DFT results

CsRbIn2I8 in R-3 by r2SCAN shifted to the HSE06 gap + spin-orbit coupling => refractive index at long wavelengths 1.93, electronic permittivity 3.74, refractive index at 589 nm 2.02, birefringence at long wavelengths 0.028, birefringence at 589 nm 0.041, Abbe number 13
Ac(OH)2Br in P21/m by r2SCAN shifted to the HSE06 gap => refractive index at long wavelengths 1.84, electronic permittivity 3.38, refractive index at 589 nm 1.87, birefringence at long wavelengths 0.034, birefringence at 589 nm 0.035, Abbe number 44
ordered RbYSe$_{0.5}$S$_{1.5}$ in P3m1 by r2SCAN+rVV10 shifted to the HSE06 gap => refractive index at long wavelengths 2.17, electronic permittivity 4.70, refractive index at 589 nm 2.27, birefringence at long wavelengths 0.078, birefringence at 589 nm 0.101, Abbe number 15
C13H10Ag3As2NO5 in P-1 by r2SCAN+rVV10 shifted to the HSE06 gap => refractive index at long wavelengths 1.86, electronic permittivity 3.44, refractive index at 589 nm 1.90, birefringence at long wavelengths 0.115, birefringence at 589 nm 0.125, Abbe number 25
PbPdUO$_{6}$ in P$\bar{3}$1c by r2SCAN shifted to the HSE06 gap => refractive index at long wavelengths 2.52, electronic permittivity 6.35, refractive index at 589 nm 2.83, birefringence at long wavelengths 0.145, birefringence at 589 nm 0.146, onset of direct absorption at 1 per μm 2.44 eV
RbDyMgTe3 in Cmcm by r2SCAN+rVV10 shifted to the HSE06 gap => refractive index at long wavelengths 2.44, electronic permittivity 5.95, refractive index at 589 nm 2.69, birefringence at long wavelengths 0.137, birefringence at 589 nm 0.267, onset of direct absorption at 1 per μm 2.49 eV
K$_{3}$NpTi$_{2}$Te$_{6}$ in C2/m by r2SCAN+rVV10 shifted to the HSE06 gap => refractive index at long wavelengths 2.90, electronic permittivity 8.43, refractive index at 589 nm 2.16, birefringence at long wavelengths 0.902, birefringence at 589 nm 0.763, onset of direct absorption at 1 per μm 1.33 eV
Fr3AgF4 in Immm by r2SCAN shifted to the HSE06 gap => refractive index at long wavelengths 1.62, electronic permittivity 2.64, refractive index at 589 nm 1.64, birefringence at long wavelengths 0.018, birefringence at 589 nm 0.019, Abbe number 54
Mg$_{3}$MnS$_{4}$ in P$\bar{4}$3m by r2SCAN shifted to the HSE06 gap => refractive index at long wavelengths 2.00, electronic permittivity 4.00, refractive index at 589 nm 2.06, Abbe number 24, onset of direct absorption at 1 per μm 4.22 eV, computed onset above band gap 0.27 eV
KGe$_{3}$TaO$_{9}$ in P$\bar{6}$c2 by r2SCAN shifted to the HSE06 gap => refractive index at long wavelengths 1.71, electronic permittivity 2.91, refractive index at 589 nm 1.73, birefringence at long wavelengths 0.030, birefringence at 589 nm 0.034, Abbe number 42
ordered KSbTe$_{0.5}$S$_{1.5}$ in P1 by r2SCAN+rVV10 shifted to the HSE06 gap => refractive index at long wavelengths 2.65, electronic permittivity 7.03, refractive index at 589 nm 3.22, birefringence at long wavelengths 0.672, birefringence at 589 nm 1.530, onset of direct absorption at 1 per μm 1.83 eV
Na$_{2}$CaGeCl$_{6}$ in R3 by r2SCAN+rVV10 shifted to the HSE06 gap => refractive index at long wavelengths 1.81, electronic permittivity 3.29, refractive index at 589 nm 1.86, birefringence at long wavelengths 0.005, birefringence at 589 nm 0.005, Abbe number 24
MgGa2SiAs4 in I-42m by r2SCAN shifted to the HSE06 gap => refractive index at long wavelengths 3.12, electronic permittivity 9.76, refractive index at 589 nm 3.63, birefringence at long wavelengths 0.038, birefringence at 589 nm 0.150, onset of direct absorption at 1 per μm 1.68 eV
RbBeP in C2/m by r2SCAN+rVV10 shifted to the HSE06 gap => refractive index at long wavelengths 2.32, electronic permittivity 5.37, refractive index at 589 nm 2.53, birefringence at long wavelengths 0.429, birefringence at 589 nm 0.621, Abbe number 7.0
K$_{2}$LiScCl$_{6}$ in P2$_{1}$/c by r2SCAN+rVV10 shifted to the HSE06 gap => refractive index at long wavelengths 1.72, electronic permittivity 2.95, refractive index at 589 nm 1.75, birefringence at long wavelengths 0.003, birefringence at 589 nm 0.003, Abbe number 36
SrPdF$_{4}$ in Fddd by r2SCAN shifted to the HSE06 gap => refractive index at long wavelengths 1.61, electronic permittivity 2.60, refractive index at 589 nm 1.64, birefringence at long wavelengths 0.119, birefringence at 589 nm 0.124, Abbe number 25
KSnVCl6 in P312 by r2SCAN+U+rVV10 shifted to the HSE06 gap => refractive index at long wavelengths 1.94, electronic permittivity 3.77, refractive index at 589 nm 1.37, birefringence at long wavelengths 0.213, birefringence at 589 nm 0.652, onset of direct absorption at 1 per μm 1.76 eV
BaCu$_{2}$P$_{2}$Se$_{6}$ in P$\bar{1}$ by r2SCAN+rVV10 shifted to the HSE06 gap => refractive index at long wavelengths 2.68, electronic permittivity 7.17, refractive index at 589 nm 3.05, birefringence at long wavelengths 0.480, birefringence at 589 nm 0.702, onset of direct absorption at 1 per μm 2.25 eV
SrPdPt$_{2}$O$_{6}$ in Cmmm by r2SCAN shifted to the HSE06 gap => refractive index at long wavelengths 2.77, electronic permittivity 7.65, refractive index at 589 nm 3.11, birefringence at long wavelengths 0.063, birefringence at 589 nm 0.199, onset of direct absorption at 1 per μm 1.85 eV
Cu8Fe2O5(PO4)4 in C2 by r2SCAN+U shifted to the HSE06 gap => refractive index at long wavelengths 2.00, electronic permittivity 4.01, refractive index at 589 nm 2.18, birefringence at long wavelengths 0.111, birefringence at 589 nm 0.194, onset of direct absorption at 1 per μm 2.39 eV
C$_{14}$H$_{8}$Cu$_{2}$N$_{14}$ in P2$_{1}$/c by r2SCAN+rVV10 shifted to the HSE06 gap => refractive index at long wavelengths 1.72, electronic permittivity 2.96, refractive index at 589 nm 1.76, birefringence at long wavelengths 0.167, birefringence at 589 nm 0.186, Abbe number 25
CoClF2 in P-1 by r2SCAN+U+rVV10 shifted to the HSE06 gap => refractive index at long wavelengths 1.60, electronic permittivity 2.56, refractive index at 589 nm 1.62, birefringence at long wavelengths 0.249, birefringence at 589 nm 0.270, Abbe number 39
CdFrLiO2 in C2/m by r2SCAN shifted to the HSE06 gap => refractive index at long wavelengths 1.97, electronic permittivity 3.87, refractive index at 589 nm 2.06, birefringence at long wavelengths 0.082, birefringence at 589 nm 0.118, onset of direct absorption at 1 per μm 2.61 eV
C$_{15}$H$_{14}$Cl$_{2}$CuN$_{6}$O$_{2}$ in P$\bar{1}$ by r2SCAN+rVV10 shifted to the HSE06 gap => refractive index at long wavelengths 1.75, electronic permittivity 3.07, refractive index at 589 nm 1.79, birefringence at long wavelengths 0.218, birefringence at 589 nm 0.228, Abbe number 26